Fe$_7$Ga (space group P4/mmm) was studied in DFT (r2SCAN), where its bulk elastic modulus equals 169 GPa.

Within r2SCAN+rVV10, Co$_8$Pt (space group Cmcm) is found to have a bulk elastic modulus of 235 GPa.

Within r2SCAN+rVV10, CuZn$_3$AlS$_5$ (space group P1) is found to have a bulk elastic modulus of 84 GPa.

Ba$_8$CaZn$_7$As$_8$F$_8$ (space group I-4m2) was studied in DFT (PBEsol), where its bulk elastic modulus equals 52 GPa.